First-principles data

compound & symmetry & case & theory & remark & density of states within about 0.2 eV of the Fermi level [states/eV per atom] \\
\hline
half-Heusler ErNiSb & F-43m & -2.25% biaxial strain in the (001) plane, other dimensions held & LDA & doubtful & 3.870 \\
TaWCSi & C2/m & biaxially strained by -1.2% in the (001) plane & PBE & - & 0.389 \\
tetragonal BaFe2As2 & - & - & SCAN & doubtful & 0.568 \\
In2NAs & R3m & biaxially strained by +3% in the (11-20) plane & optB88-vdW & - & 0.221 \\